DFT results

Crystal  Symmetry  System  Functional  Remark  Mean distance from N to 4 Zn neighbours (for the defect's N, 64-site cell, one k-point) [Å]
zinc telluride (ZnTe)  F-43m  vacancy-N pair (V_{Te}–N_{Te}), q = +1, point group Cs  HSE06 at r2SCAN's lattice  the structure may be metastable in r2SCAN; further local modes may be missing  1.978